Relaxed structures from a DFT study of W substituting for Ni at the coincidence interface of NiAl(110) with Ru(0001)

They can include metastable forms and reference structures, such as a clean host or a free molecule. Learned potentials proposed many of the starting structures, and made any amorphous part.

A periodic cell (Al56Ni55Ru60W), relaxed in r2SCAN with the first 31 atoms held:
172
Lattice="0 8.0993 0 -11.4542 -4.0497 0 -1.27 0 22.9982" pbc="T T T"
Ru -9.828 -2.694 18.972
Ru -12.131 -1.323 18.952
Ru -7.493 -1.332 18.971
Ru -9.79 0.001 18.965
Ru -5.289 0.001 19.039
Ru -12.131 1.324 18.952
Ru -7.493 1.334 18.971
Ru -2.93 1.272 18.964
Ru -9.828 2.695 18.972
Ru -5.188 2.766 18.962
Ru -12.036 4.05 19.011
Ru -7.566 4.05 18.987
Ru -5.188 5.334 18.962
Ru -2.93 6.829 18.964
Ru -2.924 4.05 19.089
Al -11.429 -2.161 21.174
Al -8.602 -2.043 21.175
Ni -7.287 0.001 21.225
Ni -4.118 0.001 21.246
Ni -1.669 0.001 21.24
Al -5.777 1.871 21.181
Al -8.602 2.044 21.175
Al -11.429 2.162 21.174
Al -2.874 2.252 21.186
Ni -9.928 4.05 21.223
Ni -4.55 4.05 21.21
Ni -1.196 4.05 21.193
Al -2.874 5.849 21.186
Al -5.777 6.229 21.181
Ni -10.062 0.001 21.402
Ni -7.091 4.05 21.38
Ni -8.755 -2.045 0.23
Ni -5.873 -2.005 0.232
Al -4.428 0.001 0.213
Ni -8.753 2.05 0.23
Ni -5.873 2.009 0.232
Ni -3.014 2.038 0.203
Ni -0.16 2.038 0.2
Al -10.207 4.051 0.197
Al -1.585 4.051 0.211
Ni -3.012 6.067 0.204
Ni -0.162 6.066 0.2
Al -10.192 0.004 0.296
Al -7.311 0.002 0.274
Al -1.593 0.003 0.299
Al -7.305 4.053 0.255
Al -4.435 4.053 0.305
Ni -8.741 4.054 2.239
Al -10.17 -2.025 2.257
Al -7.296 -2.021 2.259
Ni -8.732 0.004 2.276
Ni -5.848 0.003 2.257
Ni -3.008 0.003 2.281
Ni -0.138 0.004 2.267
Al -10.17 2.032 2.257
Al -7.295 2.028 2.26
Al -4.426 2.024 2.26
Al -1.572 2.028 2.255
Ni -5.865 4.053 2.272
Ni -2.986 4.053 2.266
Ni -0.155 4.054 2.267
Al -4.426 6.082 2.26
Al -1.572 6.078 2.255
Ni -11.586 -2.025 4.285
Ni -8.709 -2.016 4.274
Al -10.151 0.002 4.281
Al -7.266 0.003 4.284
Al -4.42 0.003 4.302
Al -1.561 0.003 4.296
Ni -11.585 2.031 4.285
Ni -8.709 2.022 4.273
Ni -5.844 2.033 4.284
Ni -2.988 2.028 4.288
Al -10.141 4.053 4.276
Al -7.29 4.052 4.274
Al -4.414 4.052 4.278
Al -1.554 4.053 4.281
Ni -5.844 6.072 4.283
Ni -2.988 6.078 4.289
Al -10.121 -2.024 6.288
Al -7.261 -2.021 6.305
Ni -11.576 0.002 6.299
Ni -8.686 0.002 6.284
Ni -5.831 0.002 6.342
Ni -2.982 0.001 6.346
Al -10.121 2.028 6.288
Al -7.261 2.025 6.305
Al -4.401 2.02 6.322
Al -1.547 2.025 6.322
Ni -11.548 4.052 6.295
Ni -8.697 4.051 6.304
Ni -5.838 4.052 6.28
Ni -2.966 4.052 6.277
Al -4.402 6.084 6.322
Al -1.547 6.079 6.322
Al -4.4 4.051 8.243
Ni -11.503 -2.029 8.312
Ni -8.68 -2.039 8.336
Al -10.125 0.002 8.261
Al -7.292 0.002 8.328
Al -1.505 0.002 8.286
Ni -11.501 2.033 8.314
Ni -8.681 2.043 8.335
Al -10.106 4.053 8.339
Al -7.258 4.052 8.299
Al -1.509 4.053 8.326
Al -4.372 0.004 8.387
Ni -5.833 1.995 8.363
Ni -2.973 2.042 8.415
Ni -5.83 6.11 8.363
Ni -2.976 6.063 8.413
Ni -8.818 0.005 10.229
Ni -5.782 4.055 10.171
Ni -11.401 0.005 10.332
Al -1.373 2.096 10.335
Ni -11.612 4.053 10.31
Al -1.378 6.012 10.335
Al -10.041 -2.149 10.387
Al -7.256 -2.007 10.422
Ni -6.005 0.002 10.364
Ni -2.662 0.007 10.373
Al -4.45 1.792 10.441
Al -7.257 2.014 10.422
Al -10.041 2.157 10.388
Ni -8.579 4.054 10.361
Al -4.445 6.315 10.442
W -3.082 4.051 10.593
Ru -1.393 4.055 12.51
Ru -10.611 -1.283 12.626
Ru -5.977 -1.343 12.636
Ru -8.226 0.003 12.602
Ru -3.743 0.005 12.617
Ru -10.608 1.291 12.626
Ru -5.979 1.348 12.636
Ru -8.297 2.729 12.63
Ru -10.506 4.054 12.564
Ru -5.99 4.054 12.625
Ru -8.297 5.378 12.631
Ru -1.41 1.27 12.652
Ru -3.699 2.664 12.667
Ru -3.701 5.443 12.671
Ru -1.411 6.835 12.653
Ru -9.821 -2.687 14.735
Ru -12.116 -1.352 14.729
Ru -7.526 -1.345 14.739
Ru -9.796 0.004 14.713
Ru -12.115 1.357 14.728
Ru -7.525 1.351 14.741
Ru -9.822 2.693 14.734
Ru -5.235 2.716 14.746
Ru -7.527 4.054 14.723
Ru -5.237 5.39 14.749
Ru -5.247 0.003 14.766
Ru -2.938 1.342 14.753
Ru -12.079 4.052 14.764
Ru -2.941 4.051 14.773
Ru -2.938 6.763 14.751
Ru -3.72 0.002 16.847
Ru -10.546 4.051 16.841
Ru -1.404 4.052 16.821
Ru -5.977 -1.354 16.868
Ru -10.565 -1.337 16.873
Ru -8.268 0 16.876
Ru -10.565 1.338 16.874
Ru -1.394 1.345 16.892
Ru -5.976 1.358 16.869
Ru -8.278 2.703 16.862
Ru -3.677 2.701 16.888
Ru -6.005 4.05 16.892
Ru -8.277 5.399 16.864
Ru -3.677 5.401 16.888
Ru -1.393 6.756 16.892

A periodic cell (Al56Ni55Ru60W), relaxed in r2SCAN with the first 31 atoms held:
172
Lattice="0 8.0993 0 -11.4542 -4.0497 0 -1.27 0 22.9982" pbc="T T T"
Ru -9.828 -2.694 18.972
Ru -12.131 -1.323 18.952
Ru -7.493 -1.332 18.971
Ru -9.79 0.001 18.965
Ru -5.289 0.001 19.039
Ru -12.131 1.324 18.952
Ru -7.493 1.334 18.971
Ru -2.93 1.272 18.964
Ru -9.828 2.695 18.972
Ru -5.188 2.766 18.962
Ru -12.036 4.05 19.011
Ru -7.566 4.05 18.987
Ru -5.188 5.334 18.962
Ru -2.93 6.829 18.964
Ru -2.924 4.05 19.089
Al -11.429 -2.161 21.174
Al -8.602 -2.043 21.175
Ni -7.287 0.001 21.225
Ni -4.118 0.001 21.246
Ni -1.669 0.001 21.24
Al -5.777 1.871 21.181
Al -8.602 2.044 21.175
Al -11.429 2.162 21.174
Al -2.874 2.252 21.186
Ni -9.928 4.05 21.223
Ni -4.55 4.05 21.21
Ni -1.196 4.05 21.193
Al -2.874 5.849 21.186
Al -5.777 6.229 21.181
Ni -10.062 0.001 21.402
Ni -7.091 4.05 21.38
Ni -8.773 -2.046 0.227
Ni -5.891 -2.006 0.23
Al -4.447 0 0.211
Ni -8.774 2.049 0.232
Ni -5.893 2.007 0.23
Ni -3.032 2.034 0.199
Ni -0.179 2.036 0.192
Al -10.225 4.049 0.196
Al -1.604 4.051 0.214
Ni -3.029 6.066 0.205
Ni -0.179 6.065 0.206
Al -10.21 0.003 0.297
Al -7.332 0 0.274
Al -1.61 -0.001 0.297
Al -7.323 4.051 0.256
Al -4.451 4.05 0.308
Ni -5.887 0 2.249
Al -1.61 2.025 2.249
Ni -8.78 4.048 2.241
Al -10.2 -2.029 2.251
Al -7.332 -2.026 2.26
Ni -8.77 0 2.279
Ni -3.041 0 2.27
Ni -0.17 0.002 2.261
Al -10.209 2.028 2.27
Al -7.333 2.025 2.26
Al -4.464 2.022 2.258
Ni -5.901 4.05 2.273
Ni -0.189 4.047 2.269
Ni -3.018 4.051 2.277
Al -4.462 6.077 2.258
Al -1.601 6.074 2.268
Ni -11.631 -2.029 4.255
Ni -8.76 -2.021 4.287
Al -10.202 0.003 4.288
Al -7.315 -0.002 4.278
Al -4.483 -0.002 4.281
Al -1.608 -0.009 4.284
Ni -11.63 2.022 4.344
Ni -8.751 2.02 4.286
Ni -5.903 2.031 4.287
Ni -3.045 2.02 4.291
Al -10.194 4.043 4.278
Al -7.34 4.05 4.274
Al -4.468 4.046 4.28
Al -1.608 4.051 4.29
Ni -5.898 6.066 4.287
Ni -3.053 6.071 4.293
Al -10.164 -2.022 6.278
Al -7.33 -2.024 6.316
Ni -11.648 0.005 6.31
Ni -8.723 0.021 6.278
Ni -5.9 -0.003 6.335
Ni -3.085 -0.03 6.284
Al -10.189 2.027 6.324
Al -7.319 2.023 6.32
Al -4.474 2.016 6.322
Al -1.644 2.013 6.281
Ni -11.614 4.038 6.304
Ni -8.753 4.033 6.298
Ni -5.903 4.045 6.281
Ni -3.054 4.058 6.303
Al -4.486 6.07 6.327
Al -1.619 6.066 6.329
Al -1.651 -0.072 8.265
Al -10.156 0.063 8.264
Al -7.326 4.047 8.295
Al -4.485 4.046 8.301
W -11.632 -2.028 8.402
Ni -8.742 -2.04 8.38
Al -7.34 0.003 8.357
Al -4.461 -0.005 8.383
Ni -11.632 2.017 8.4
Ni -8.749 2.046 8.378
Ni -5.879 2 8.365
Ni -3.064 2.035 8.391
Al -10.155 4.001 8.389
Al -1.658 4.092 8.397
Ni -3.063 6.047 8.393
Ni -5.928 6.096 8.366
Ni -5.914 4.046 10.192
Ni -8.881 -0.005 10.268
Ni -2.867 0.012 10.318
Al -7.306 -1.961 10.437
Ni -11.358 0.01 10.401
Ni -5.94 -0.001 10.379
Al -7.311 1.94 10.438
Al -4.517 1.935 10.435
Al -10.163 2.214 10.43
Ni -11.875 4.039 10.391
Ni -8.54 4.017 10.406
Ni -3.316 4.085 10.427
Al -1.631 5.861 10.431
Al -4.513 6.185 10.438
Al -10.113 -2.267 10.489
Al -1.681 2.303 10.491
Ru -10.497 4.044 12.54
Ru -1.405 4.067 12.533
Ru -5.947 -1.345 12.637
Ru -8.183 0.004 12.609
Ru -3.722 0.008 12.622
Ru -10.563 1.277 12.65
Ru -5.945 1.354 12.637
Ru -8.272 2.727 12.649
Ru -3.628 2.717 12.644
Ru -5.952 4.059 12.636
Ru -8.277 5.369 12.639
Ru -10.572 -1.265 12.663
Ru -1.359 1.287 12.671
Ru -3.637 5.401 12.659
Ru -1.364 6.818 12.651
Ru -9.801 -2.691 14.742
Ru -12.093 -1.345 14.731
Ru -7.501 -1.349 14.744
Ru -9.763 0.004 14.735
Ru -2.92 1.345 14.728
Ru -12.091 1.355 14.728
Ru -7.498 1.355 14.748
Ru -9.8 2.7 14.748
Ru -5.203 2.714 14.733
Ru -7.499 4.053 14.725
Ru -5.204 5.394 14.738
Ru -2.922 6.763 14.731
Ru -5.229 0.005 14.758
Ru -12.061 4.049 14.789
Ru -2.924 4.054 14.779
Ru -3.707 0.003 16.841
Ru -10.535 4.052 16.848
Ru -1.394 4.053 16.821
Ru -5.964 -1.356 16.865
Ru -10.557 -1.338 16.878
Ru -8.253 0 16.88
Ru -10.557 1.34 16.878
Ru -1.386 1.344 16.888
Ru -5.962 1.359 16.866
Ru -8.265 2.703 16.867
Ru -3.669 2.699 16.88
Ru -5.991 4.05 16.887
Ru -8.265 5.398 16.869
Ru -3.669 5.404 16.881
Ru -1.386 6.757 16.887

A slab (Al56Ni55Ru60W), relaxed in r2SCAN with the first 31 atoms held:
172
Lattice="0 8.0993 0 -11.4542 -4.0497 0 0 0 33.82" pbc="T T F"
Ru -9.828 -2.691 12.832
Ru -7.493 -1.33 12.831
Ru -9.79 0.003 12.825
Ru -7.493 1.337 12.831
Ru -2.93 1.274 12.824
Ru -9.828 2.698 12.832
Ru -0.677 2.729 12.812
Ru -5.188 2.769 12.822
Ru -7.566 4.053 12.847
Ru -5.188 5.337 12.822
Ru -0.677 5.376 12.812
Ru -2.93 6.832 12.824
Ru -5.289 0.003 12.898
Ru -0.582 0.003 12.871
Ru -2.924 4.053 12.949
Al -11.429 -2.158 15.034
Al -8.602 -2.04 15.035
Al -5.777 -1.868 15.041
Al -5.777 1.874 15.041
Al -8.602 2.047 15.035
Al -11.429 2.165 15.034
Al -2.874 2.255 15.046
Al -2.874 5.851 15.046
Ni -7.287 0.003 15.085
Ni -4.118 0.003 15.106
Ni -1.669 0.003 15.1
Ni -9.928 4.053 15.083
Ni -4.55 4.053 15.07
Ni -1.196 4.053 15.053
Ni -7.091 4.053 15.24
Ni -10.062 0.003 15.262
Ru -8.252 -2.7 6.513
Ru -5.961 -1.352 6.514
Ru -10.545 -1.344 6.512
Ru -8.248 0.005 6.511
Ru -3.679 0.005 6.516
Ru -10.545 1.349 6.512
Ru -5.961 1.356 6.514
Ru -1.383 1.354 6.515
Ru -8.252 2.705 6.512
Ru -3.672 2.696 6.515
Ru -10.537 4.054 6.504
Ru -5.963 4.054 6.519
Ru -1.384 4.054 6.509
Ru -3.672 5.408 6.515
Ru -1.383 6.75 6.515
Ru -9.795 -2.694 8.586
Ru -7.506 -1.348 8.592
Ru -9.793 0.002 8.575
Ru -5.219 0.002 8.58
Ru -0.631 0.002 8.587
Ru -7.506 1.353 8.594
Ru -2.922 1.353 8.585
Ru -9.796 2.698 8.586
Ru -5.214 2.705 8.592
Ru -0.632 2.699 8.581
Ru -7.505 4.051 8.574
Ru -2.928 4.052 8.588
Ru -5.214 5.399 8.594
Ru -0.631 5.405 8.581
Ru -2.923 6.751 8.584
Ru -8.268 -2.701 10.733
Ru -10.56 -1.337 10.742
Ru -5.967 -1.349 10.73
Ru -8.264 0.002 10.733
Ru -3.708 0.003 10.701
Ru -10.56 1.342 10.741
Ru -1.39 1.345 10.745
Ru -5.967 1.355 10.729
Ru -8.268 2.706 10.734
Ru -3.672 2.701 10.743
Ru -10.547 4.052 10.7
Ru -5.995 4.052 10.741
Ru -1.402 4.053 10.68
Ru -3.672 5.403 10.742
Ru -1.39 6.759 10.745
Ni -10.042 -2.045 17.095
Ni -7.16 -2.003 17.095
Al -8.601 0.003 17.135
Al -5.717 0.003 17.071
Al -0.038 0.003 17.056
Ni -7.16 2.009 17.096
Ni -4.301 2.036 17.067
Ni -1.449 2.038 17.064
Ni -10.041 2.051 17.095
Al -8.59 4.053 17.12
Al -2.874 4.052 17.075
Ni -4.3 6.069 17.067
Ni -1.449 6.067 17.064
Al -2.879 0.003 17.157
Al -5.722 4.053 17.171
Al -0.026 4.053 17.158
Al -8.598 -2.022 19.129
Al -5.729 -2.02 19.129
Ni -10.036 0.003 19.14
Ni -7.153 0.003 19.111
Ni -4.312 0.003 19.128
Ni -1.439 0.003 19.123
Al -8.598 2.027 19.13
Al -5.729 2.025 19.13
Al -2.875 2.029 19.123
Al -0.021 2.024 19.124
Ni -10.045 4.052 19.103
Ni -7.165 4.052 19.146
Ni -4.289 4.052 19.142
Ni -1.461 4.053 19.137
Al -2.876 6.076 19.124
Al -0.021 6.081 19.124
Ni -10.035 -2.019 21.145
Al -2.87 0.002 21.15
Al -0.015 0.002 21.149
Ni -10.035 2.024 21.146
Al -8.608 4.052 21.149
Ni -7.161 -2.029 21.157
Al -8.589 0.002 21.151
Al -5.742 0.002 21.153
Ni -7.161 2.034 21.159
Ni -4.303 2.026 21.161
Ni -1.451 2.029 21.159
Al -5.727 4.052 21.167
Al -2.88 4.052 21.172
Al -0.015 4.052 21.154
Ni -4.304 6.078 21.162
Ni -1.451 6.075 21.159
Al -8.6 -2.022 23.163
Al -5.733 -2.024 23.19
Ni -10.024 0.002 23.181
Ni -7.161 0.002 23.207
Ni -4.306 0.002 23.16
Ni -1.449 0.002 23.205
Al -8.6 2.025 23.163
Al -5.733 2.027 23.191
Al -2.878 2.027 23.191
Al -0.011 2.025 23.165
Ni -10.042 4.051 23.177
Ni -7.169 4.051 23.184
Ni -4.305 4.052 23.238
Ni -1.444 4.052 23.187
Al -2.878 6.076 23.192
Al -0.011 6.078 23.164
Ni -10.033 -2.023 25.17
Ni -7.191 -2.033 25.185
Al -11.442 0.001 25.175
Al -8.595 0.001 25.217
Al -5.741 0.002 25.209
Al -2.869 0.002 25.207
Al -0.016 0.002 25.217
Ni -10.033 2.026 25.171
Ni -7.192 2.036 25.186
Ni -4.306 2.028 25.228
Ni -1.42 2.035 25.187
Al -8.624 4.052 25.173
Al -5.749 4.051 25.227
Al -2.863 4.051 25.23
Ni -4.305 6.075 25.229
Ni -1.419 6.067 25.186
Ni -10.033 0.001 27.119
Ni -10.032 4.051 27.116
Ni -7.264 4.051 27.098
Ni -4.308 4.051 27.134
Ni -1.345 4.05 27.1
Ni -7.176 0.003 27.167
Ni -1.436 0 27.166
Al -11.438 -2.037 27.313
Al -8.627 -2.011 27.312
Al -11.438 2.039 27.313
Al -8.627 2.014 27.312
W -4.306 0.001 27.367
Al -5.813 2.109 27.362
Al -2.798 2.109 27.364
Al -5.814 5.994 27.363
Al -2.798 5.992 27.362

A slab (Al56Ni55Ru60W), relaxed in r2SCAN with the first 31 atoms held:
172
Lattice="0 8.0993 0 -11.4542 -4.0497 0 0 0 33.82" pbc="T T F"
Ru -9.828 -2.691 12.832
Ru -7.493 -1.33 12.831
Ru -9.79 0.003 12.825
Ru -7.493 1.337 12.831
Ru -2.93 1.274 12.824
Ru -9.828 2.698 12.832
Ru -0.677 2.729 12.812
Ru -5.188 2.769 12.822
Ru -7.566 4.053 12.847
Ru -5.188 5.337 12.822
Ru -0.677 5.376 12.812
Ru -2.93 6.832 12.824
Ru -5.289 0.003 12.898
Ru -0.582 0.003 12.871
Ru -2.924 4.053 12.949
Al -11.429 -2.158 15.034
Al -8.602 -2.04 15.035
Al -5.777 -1.868 15.041
Al -5.777 1.874 15.041
Al -8.602 2.047 15.035
Al -11.429 2.165 15.034
Al -2.874 2.255 15.046
Al -2.874 5.851 15.046
Ni -7.287 0.003 15.085
Ni -4.118 0.003 15.106
Ni -1.669 0.003 15.1
Ni -9.928 4.053 15.083
Ni -4.55 4.053 15.07
Ni -1.196 4.053 15.053
Ni -7.091 4.053 15.24
Ni -10.062 0.003 15.262
Ru -8.252 -2.699 6.513
Ru -5.961 -1.35 6.513
Ru -10.545 -1.343 6.512
Ru -8.248 0.006 6.511
Ru -3.679 0.006 6.515
Ru -10.544 1.35 6.512
Ru -5.961 1.357 6.514
Ru -1.382 1.355 6.515
Ru -8.252 2.706 6.512
Ru -3.671 2.697 6.515
Ru -10.538 4.055 6.505
Ru -5.963 4.056 6.519
Ru -1.384 4.055 6.509
Ru -3.672 5.409 6.515
Ru -1.382 6.751 6.515
Ru -9.795 -2.693 8.586
Ru -7.506 -1.347 8.592
Ru -9.793 0.003 8.574
Ru -5.219 0.003 8.58
Ru -0.631 0.003 8.587
Ru -7.506 1.354 8.593
Ru -2.922 1.353 8.586
Ru -9.795 2.699 8.586
Ru -5.214 2.706 8.592
Ru -0.631 2.7 8.581
Ru -7.505 4.052 8.574
Ru -2.928 4.053 8.588
Ru -5.214 5.4 8.594
Ru -0.631 5.406 8.581
Ru -2.923 6.752 8.584
Ru -8.268 -2.701 10.733
Ru -10.56 -1.337 10.741
Ru -5.967 -1.349 10.73
Ru -8.264 0.003 10.732
Ru -3.708 0.003 10.7
Ru -10.56 1.342 10.741
Ru -1.39 1.345 10.745
Ru -5.967 1.355 10.729
Ru -8.268 2.707 10.734
Ru -3.672 2.701 10.743
Ru -10.546 4.053 10.699
Ru -5.995 4.053 10.741
Ru -1.402 4.053 10.681
Ru -3.672 5.404 10.742
Ru -1.39 6.76 10.745
Ni -10.042 -2.045 17.097
Ni -7.163 -2.002 17.097
Al -8.602 0.002 17.137
Al -5.719 0.004 17.074
Al -0.037 0.004 17.058
Ni -7.162 2.009 17.093
Ni -4.3 2.038 17.065
Ni -1.446 2.039 17.064
Ni -10.04 2.052 17.086
Al -8.591 4.055 17.119
Al -2.872 4.053 17.075
Ni -4.301 6.069 17.065
Ni -1.447 6.068 17.061
Al -2.877 0.004 17.159
Al -5.724 4.053 17.171
Al -0.023 4.052 17.158
Al -8.609 -2.021 19.141
Al -5.731 -2.018 19.125
Ni -10.037 0.007 19.142
Ni -7.164 0.002 19.118
Ni -4.312 0.005 19.131
Ni -1.43 0.007 19.129
Al -8.6 2.03 19.127
Al -5.734 2.027 19.127
Al -2.873 2.031 19.119
Al -0.011 2.026 19.135
Ni -10.045 4.05 19.103
Ni -7.177 4.056 19.146
Ni -4.288 4.054 19.134
Ni -1.45 4.053 19.137
Al -2.871 6.079 19.121
Al -0.019 6.083 19.121
Al -5.736 0.008 21.148
Al -2.877 0.005 21.145
Ni -10.036 2.028 21.133
Al -5.731 4.054 21.149
Ni -10.035 -2.015 21.208
Ni -7.158 -2.022 21.156
Al -8.598 0.002 21.159
Al -0.007 0.01 21.157
Ni -7.172 2.034 21.165
Ni -4.303 2.03 21.154
Ni -1.454 2.029 21.158
Al -8.61 4.059 21.156
Al -2.876 4.058 21.154
Al -0.014 4.052 21.162
Ni -4.304 6.082 21.155
Ni -1.441 6.083 21.166
Al -8.588 -2.016 23.186
Al -5.719 -2.018 23.18
Ni -10.035 -0.002 23.203
Ni -7.14 -0.009 23.18
Ni -4.307 0.007 23.18
Ni -1.471 0.024 23.178
Al -8.58 2.031 23.168
Al -5.735 2.032 23.178
Al -2.893 2.031 23.181
Al -0.025 2.031 23.187
Ni -1.473 4.041 23.181
Ni -10.032 4.067 23.201
Ni -7.142 4.072 23.178
Ni -4.305 4.057 23.183
Al -2.878 6.082 23.18
Al -0.033 6.083 23.169
Ni -10.033 -2.017 25.201
Ni -7.12 -2.016 25.21
Al -8.544 -0.059 25.224
Al -5.722 0.008 25.217
Al -2.891 0.007 25.215
Al -0.069 0.075 25.226
Ni -7.139 2.033 25.213
Ni -4.333 2.033 25.211
Ni -1.493 2.032 25.213
Al -0.07 3.988 25.223
Al -8.542 4.126 25.222
Al -5.723 4.058 25.216
Al -2.89 4.057 25.22
Ni -4.281 6.081 25.212
Ni -1.474 6.081 25.214
W -10.034 2.033 25.32
Ni -4.305 0.008 27.146
Ni -4.309 4.058 27.147
Ni -10.037 0.003 27.166
Ni -7.135 -0.009 27.156
Ni -1.482 0.025 27.157
Ni -1.473 4.041 27.158
Ni -10.029 4.064 27.165
Ni -7.137 4.074 27.156
Al -8.589 -2.015 27.349
Al -5.724 -2.018 27.341
Al -5.725 2.033 27.347
Al -2.89 2.035 27.342
Al -0.024 2.031 27.349
Al -2.889 6.08 27.347
Al -8.49 2.032 27.451
Al -0.123 6.085 27.451

A slab (Al56Ni55Ru60W), relaxed in r2SCAN with the first 31 atoms held:
172
Lattice="0 8.0993 0 -11.4542 -4.0497 0 0 0 33.82" pbc="T T F"
Ru -9.828 -2.691 12.832
Ru -7.493 -1.33 12.831
Ru -9.79 0.003 12.825
Ru -7.493 1.337 12.831
Ru -2.93 1.274 12.824
Ru -9.828 2.698 12.832
Ru -0.677 2.729 12.812
Ru -5.188 2.769 12.822
Ru -7.566 4.053 12.847
Ru -5.188 5.337 12.822
Ru -0.677 5.376 12.812
Ru -2.93 6.832 12.824
Ru -5.289 0.003 12.898
Ru -0.582 0.003 12.871
Ru -2.924 4.053 12.949
Al -11.429 -2.158 15.034
Al -8.602 -2.04 15.035
Al -5.777 -1.868 15.041
Al -5.777 1.874 15.041
Al -8.602 2.047 15.035
Al -11.429 2.165 15.034
Al -2.874 2.255 15.046
Al -2.874 5.851 15.046
Ni -7.287 0.003 15.085
Ni -4.118 0.003 15.106
Ni -1.669 0.003 15.1
Ni -9.928 4.053 15.083
Ni -4.55 4.053 15.07
Ni -1.196 4.053 15.053
Ni -7.091 4.053 15.24
Ni -10.062 0.003 15.262
W -0.627 0.005 4.752
Ru -1.435 1.441 6.4
Ru -10.44 4.052 6.392
Ru -1.436 6.665 6.402
Ru -8.241 -2.695 6.51
Ru -5.952 -1.354 6.508
Ru -10.538 -1.328 6.502
Ru -8.243 0.004 6.515
Ru -3.702 0.004 6.503
Ru -10.539 1.33 6.503
Ru -5.953 1.354 6.509
Ru -8.243 2.698 6.512
Ru -3.684 2.708 6.515
Ru -5.98 4.053 6.516
Ru -1.395 4.052 6.509
Ru -3.683 5.395 6.516
Ru -9.804 -2.684 8.598
Ru -7.502 -1.347 8.59
Ru -9.791 0.002 8.561
Ru -5.226 0.002 8.571
Ru -0.629 0.002 8.612
Ru -2.927 1.344 8.597
Ru -7.501 1.351 8.592
Ru -9.804 2.69 8.599
Ru -5.219 2.706 8.59
Ru -0.627 2.696 8.595
Ru -7.509 4.053 8.579
Ru -2.93 4.051 8.598
Ru -5.22 5.397 8.591
Ru -0.628 5.41 8.593
Ru -2.928 6.759 8.594
Ru -8.269 -2.7 10.731
Ru -5.967 -1.349 10.731
Ru -8.266 0.002 10.734
Ru -3.711 0.002 10.711
Ru -1.394 1.347 10.732
Ru -5.967 1.354 10.73
Ru -8.268 2.704 10.731
Ru -3.674 2.7 10.737
Ru -10.539 4.052 10.692
Ru -5.995 4.052 10.74
Ru -1.405 4.053 10.677
Ru -3.674 5.403 10.738
Ru -1.394 6.757 10.734
Ru -10.563 -1.341 10.753
Ru -10.564 1.344 10.752
Ni -10.042 -2.045 17.096
Ni -7.158 -2.001 17.095
Al -8.599 0.003 17.137
Al -5.713 0.003 17.077
Al -0.041 0.003 17.059
Ni -7.158 2.008 17.095
Ni -4.3 2.038 17.064
Ni -1.451 2.038 17.061
Ni -10.041 2.051 17.096
Al -8.59 4.053 17.117
Al -2.874 4.053 17.073
Ni -4.3 6.067 17.064
Ni -1.45 6.068 17.062
Al -2.882 0.003 17.162
Al -5.721 4.053 17.169
Al -0.026 4.053 17.157
Al -8.598 -2.021 19.128
Al -5.726 -2.017 19.129
Ni -10.036 0.004 19.141
Ni -7.15 0.004 19.121
Ni -4.31 0.004 19.15
Ni -1.444 0.004 19.133
Al -8.598 2.029 19.128
Al -5.727 2.025 19.129
Al -2.876 2.029 19.123
Al -0.021 2.025 19.123
Ni -10.046 4.054 19.102
Ni -7.164 4.053 19.14
Ni -4.289 4.053 19.134
Ni -1.461 4.054 19.131
Al -2.876 6.078 19.123
Al -0.02 6.083 19.123
Ni -10.034 -2.018 21.147
Ni -10.035 2.026 21.147
Al -8.605 4.053 21.143
Al -0.017 4.053 21.149
Ni -7.163 -2.021 21.152
Al -8.59 0.004 21.156
Al -5.73 0.004 21.175
Al -2.881 0.004 21.173
Al -0.013 0.004 21.154
Ni -7.163 2.03 21.154
Ni -4.303 2.033 21.167
Ni -1.447 2.024 21.155
Al -5.734 4.054 21.154
Al -2.871 4.054 21.159
Ni -4.303 6.074 21.168
Ni -1.447 6.083 21.154
Al -8.6 -2.017 23.161
Al -5.737 -2.02 23.182
Ni -10.04 0.004 23.18
Ni -7.149 0.004 23.212
Ni -1.459 0.004 23.21
Al -8.6 2.025 23.161
Al -5.737 2.027 23.182
Al -2.873 2.027 23.183
Al -0.01 2.025 23.163
Ni -10.023 4.054 23.175
Ni -7.169 4.054 23.178
Ni -4.304 4.054 23.188
Ni -1.442 4.054 23.182
Al -2.873 6.081 23.183
Al -0.01 6.082 23.163
Ni -4.306 0.004 23.256
Al -11.443 -4.046 25.181
Ni -10.031 -2.02 25.176
Ni -7.179 -2.004 25.172
Al -8.619 0.004 25.183
Ni -10.032 2.028 25.177
Ni -7.179 2.012 25.173
Ni -1.431 2.011 25.174
Ni -4.305 2.051 25.186
Al -8.594 4.054 25.189
Al -5.75 4.054 25.206
Al -2.859 4.053 25.21
Al -0.016 4.053 25.192
Ni -4.305 6.057 25.187
Ni -1.43 6.097 25.173
Al -5.701 0.004 25.317
Al -2.908 0.004 25.315
Ni -10.044 0.004 27.111
Ni -7.268 0.004 27.106
Ni -1.342 0.004 27.105
Ni -10.018 4.054 27.108
Ni -7.217 4.054 27.115
Ni -4.306 4.054 27.137
Ni -1.391 4.053 27.117
Al -5.779 2.043 27.25
Al -2.831 6.064 27.249
Al -11.447 -2.021 27.32
Al -8.616 -2.021 27.32
Al -5.78 -2.034 27.251
Al -11.447 2.029 27.319
Al -8.616 2.029 27.319
Al -2.831 2.043 27.251
